{"formula": "TaIr₁₂In₃B₂", "sg": "P-4m2, tetragonal", "xc": "r²SCAN", "modulus of elasticity in shear [GPa]": 130, "Young's modulus [GPa]": 338}